First-principles data

According to transition-state theory on PBEsol with r²SCAN+rVV10's prefactor, an isolated Fe adatom at the B-type step (triangular microfacet) on Ir(111) (remark: the same calculation in r2SCAN+rVV10 missed its lab check on barriers) has an interlayer mass-transport rate per path, hopping mechanism, downward, at 25 °C of 70000 s⁻¹, an interlayer mass-transport rate per path, hopping mechanism, downward, at 100 °C of 2.3e+06 s⁻¹, an interlayer mass-transport rate per path, hopping mechanism, downward, at 250 °C of 1.3e+08 s⁻¹ and an interlayer mass-transport rate per path, hopping mechanism, downward, at 400 °C of 1.2e+09 s⁻¹.